First-principles data

r2SCAN+rVV10 run on Sc2O3 (110) [Ia-3] grown on In2O3 (110) [Ia-3] finished: ideal work of separation = 3.03 J m-2, shortest interatomic distance across the interface = 2.08 Å, interface dipole potential = -0.790 eV
r²SCAN run on La2MgNi16 [R3m] finished: work of adhesion on sapphire(0001) (r2SCAN) = 1.80 J m-2, Wad/W_coh on α-Al2O3(0001) (r2SCAN) = 0.49
r2SCAN+rVV10 with HSE06 band edges run on Pt (100) [Fm-3m] contact on PbS (100) [Fm-3m], fit 3 (remark: this method failed a lab check: a barrier's change between two metals on one substrate) finished: Schottky barrier height for holes = 0.506 eV
r2SCAN+rVV10 run on Ba4Ta2O9 (0001) [P63/m] grown on CuInSe2 (103) [I-42d] finished: ideal work of separation = 0.903 J m-2, shortest interatomic distance across the interface = 2.09 Å, interface dipole potential = -3.43 eV
r2SCAN+rVV10 run on P6/mmm NbAu2(10-10) on P-3m1 SrMg2N2(10-11), fit 3 finished: shortest interatomic distance across the interface = 1.95 Å, interface dipole potential = 3.17 eV
r2SCAN+rVV10 run on WP2 (010) [Cmc21] grown on TaN (100) [Fm-3m] finished: ideal work of separation = 1.84 J m-2, shortest interatomic distance across the interface = 2.54 Å, interfacial contact potential = 1.79 eV
r2SCAN+rVV10 run on Mo (100) [Im-3m] grown on BaSnF6 (10-10) [R-3] finished: shortest interatomic distance across the interface = 1.96 Å, interface dipole potential = -0.852 eV
r2SCAN+rVV10 with HSE06 band edges run on Cu(111) on LiCl(110) (rock salt structure) finished: Schottky barrier height for electrons = 3.85 eV
r2SCAN+rVV10 with HSE06 band edges run on Co2MnGe (100) [Fm-3m] contact on AlP (100) [F-43m], fit 2 (remark: this method failed a lab check: a barrier's change between two metals on one substrate) finished: Schottky barrier height for electrons = 0.0601 eV, Schottky barrier height for holes = 2.21 eV
r²SCAN run on amorphous ZrO2/Pt3Ti interface (remark: a learned potential made the glass) finished: vacuum WF of the gate electrode with the dielectric removed = 4.57 eV, W_sep (unrelaxed) = 2.02 J m-2
r2SCAN+rVV10 run on Pnnm CrB4(001) on Fm-3m Au(111) finished: ideal work of separation = 2.83 J m-2, shortest interatomic distance across the interface = 2.22 Å, interfacial contact potential = -0.196 eV
r2SCAN+rVV10 run on Fm-3m Au(110) on R-3m KLaO2(0001), fit 4 finished: shortest interatomic distance across the interface = 3.21 Å, interface dipole potential = 3.21 eV
r2SCAN+rVV10 run on K2Se3 (010) [Cmc21] grown on NaLuS2 (10-14) [R-3m], fit 2 finished: ideal work of separation = 0.487 J m-2, shortest interatomic distance across the interface = 2.97 Å, interface dipole potential = -1.25 eV
r2SCAN+rVV10 run on Hf2Si (001) [I4/mcm] grown on Cu (111) [Fm-3m], fit 2 finished: ideal work of separation = 3.73 J m-2, shortest interatomic distance across the interface = 2.54 Å, interfacial contact potential = -0.499 eV
r2SCAN+rVV10 with HSE06 band edges run on P4/nmm WO3(001) on Cmcm Ta3N5(110) finished: valence band offset ΔEv (positive if lower in Ta3N5) = -1.90 eV, conduction band offset ΔEc (positive if lower in Ta3N5) = -2.47 eV
r2SCAN+rVV10 with HSE06 band edges run on PbS (100) [Fm-3m]/CaSO4 (010) [Cmcm] heterostructure finished: valence band offset ΔEv (positive if lower in CaSO4) = 3.91 eV, conduction band offset ΔEc (positive if lower in CaSO4) = -3.86 eV
r²SCAN run on L12 Fe3Ge finished: bulk elastic modulus = 170 GPa
r2SCAN+rVV10 run on WC (10-10) [P-6m2] grown on MgMoO4 (110) [C2/m] (remark: this method failed a lab check: work of separation) finished: ideal work of separation = 0.450 J m-2
r2SCAN+rVV10 run on NiSi (111) [Pnma] grown on SnSe (100) [Pnma] finished: shortest interatomic distance across the interface = 2.37 Å, interface dipole potential = 0.517 eV
r2SCAN+rVV10 with HSE06 band edges run on R-3m AgScO2(01-12) on F-43m CdTe(110), fit 2 finished: valence band offset ΔEv (positive if lower in CdTe) = -1.49 eV, conduction band offset ΔEc (positive if lower in CdTe) = 0.740 eV
r2SCAN+rVV10 run on AsCa3I3 [I4132] finished: bulk elastic modulus = 26 GPa
r2SCAN+rVV10 run on TiSi (001) [Pnma] grown on V3Ge (110) [Pm-3n] finished: ideal work of separation = 4.13 J m-2, shortest interatomic distance across the interface = 2.33 Å, interfacial contact potential = 0.205 eV
r²SCAN run on Y2Ga7 [P-3m1], (10-10) surface finished: γ_surf = 0.77 J m-2
r2SCAN+rVV10 run on Lu2Sn2O7 (110) [Fd-3m] grown on BaTiO3 (110) [P4mm] finished: ideal work of separation = 1.28 J m-2, shortest interatomic distance across the interface = 1.99 Å, interface dipole potential = -0.798 eV